First-principles data

We ran r²SCAN+D3(BJ) on a F(O) center (2-fold site) in monoclinic CuSO3 [#12] (substitution level 1/18) (remark: doubtful) and found that its substitution energy E_sub is -0.14 eV.
We ran OFR2 on P substituting for Te in Y2TeS [R3m] (1 in 13) (remark: doubtful: it includes the strain energy of another functional's geometry) and found that its substitution energy E_sub is 0.08 eV.
When a Ga(In) center in 3R-copper indium oxide (substitution level 1/7) is calculated with LDA (remark: doubtful: it includes the strain energy of another functional's geometry), the substitution energy E_sub is -0.74 eV.
When a Cu(Ni) center in B20 nickel monosilicide (substitution level 1/16) is calculated with SevenNet-0 (machine-learned potential), the substitution energy E_sub is 1.23 eV.
When a Li(Te) center (site 3 of 5) in rhombohedral Ga7Te10 [#155] (substitution level 1/20) is calculated with r²SCAN, the substitution energy E_sub is 0.28 eV.
We ran r²SCAN+SOC on In substituting for Al in CaAu2Al [Pnma] (1 in 8) (remark: doubtful: it includes the strain energy of another functional's geometry) and found that its substitution energy E_sub is 0.44 eV.
When an Al(B) center in trigonal hafnium diboride [#164] (substitution level 1/36) is calculated with HSE06, the substitution energy E_sub is 3.85 eV.
We ran MACE-MPA-0+D3(BJ) (machine-learned potential) on an In(Sr) center (site 2 of 2) in α-strontium metasilicate [#15] (substitution level 1/6) and found that its substitution energy E_sub is 5.53 eV.
When As substituting for Si (site 1 of 2) in Ti2Si3 [Fmmm] (1 in 18) is calculated with BEEF-vdW, the substitution energy E_sub is 0.19 eV.
When Sb substituting for As in Sc4AsSe3 [I4/mmm] (1 in 4) is calculated with LAK (remark: doubtful: it includes the strain energy of another functional's geometry), the substitution energy E_sub is 1.44 eV.
We ran r²SCAN+SOC on a Cu(W) center in hexagonal Rh3W [#194] (substitution level 1/6) and found that its substitution energy E_sub is 1.19 eV.
When a Cd(Al) center (6-fold site) in orthorhombic Al4Bi2O9 [#55] (substitution level 1/8) is calculated with WC (remark: doubtful: it includes the strain energy of another functional's geometry), the substitution energy E_sub is 7.40 eV.
We ran HSE06 on a Sb(W) center in hexagonal WMnN2 [#194] (substitution level 1/8) (remark: doubtful: it includes the strain energy of another functional's geometry) and found that its substitution energy E_sub is 8.15 eV.
When a Zn(V) center in CsCl-type RuV (substitution level 1/16) is calculated with HSE06 (remark: doubtful: it includes the strain energy of another functional's geometry), the substitution energy E_sub is -1.47 eV.
When a Bi(Sb) center (next to 4 Ga) in trigonal AlGaAsSb [#156] (substitution level 1/9) is calculated with MS1 (remark: doubtful: it includes the strain energy of another functional's geometry), the substitution energy E_sub is 0.49 eV.
We ran HSE06 on an Au(Mn) center in Heusler Co2MnSi [#225] (substitution level 1/8) (remark: doubtful: it includes the strain energy of another functional's geometry) and found that its substitution energy E_sub is 1.58 eV.
We ran WC on Nb substituting for Sn in chalcopyrite ZnSnP2 [I-42d] (1 in 8) (remark: doubtful: it includes the strain energy of another functional's geometry) and found that its substitution energy E_sub is 0.69 eV.
We ran HSE06 on a Zn(Pd) center in tetragonal Au4Pd2Ca [#139] (substitution level 1/8) and found that its substitution energy E_sub is -0.58 eV.
When a Mg(Ag) center in tetragonal AgAu5 [#123] (substitution level 1/4) is calculated with optPBE-vdW, the substitution energy E_sub is -1.29 eV.
When an As(P) center (site 1 of 3) in monoclinic Ga2In3P5 [#5] (substitution level 1/15) is calculated with r²SCAN+D3(BJ)-ATM, the substitution energy E_sub is 0.08 eV.
We ran r²SCAN+rVV10 on a Pt(Ti) center in monoclinic titanium trisulphide [#11] (substitution level 1/8) and found that its substitution energy E_sub is 4.70 eV.
When Mg substituting for Zn (site 1 of 2) in Cd2Hg3Zn3S8 [P-4] (1 in 6) is calculated with r²SCAN, the substitution energy E_sub is -1.32 eV.
We ran PET-MAD-S 1.6 (machine-learned potential) on a S(Te) center in tetragonal Pd7MgAs2Te2 [#139] (substitution level 1/4) and found that its substitution energy E_sub is 0.56 eV.
We ran r²SCAN on a Se(Te) center (site 1 of 2) in rhombohedral Bi3Y8SbTe4 [#166] (substitution level 1/8) and found that its substitution energy E_sub is -0.56 eV.